Computed values

the formation of Hf(NH2)4 and Hf(OH)(NH2)3 from H2O and Hf(NH2)3(NHHf(NH2)3) in an aqueous medium (purely implicit solvation in pure water, undissociated molecules at 1 M) was studied in ωB97M-V/SMD//B3LYP-D4 (remark: checked against only a few measurements), where its ΔrE (electronic) equals -36.9 kJ/mol.